{"compound": "RbYBiH", "space_group": "R3m", "method": "DFT-r2SCAN", "remark": "doubtful", "electron effective mass [m_e]": 1.56}
{"compound": "Nb3Ni2", "space_group": "P63/mmc", "system": "lattice fixed to that of Nb3Pt2", "method": "DFT-r2SCAN", "bulk modulus [GPa]": 81}